DFT results

Sr3V2O8 in R-3m
functional: PBE
E_f: -2.87 eV per atom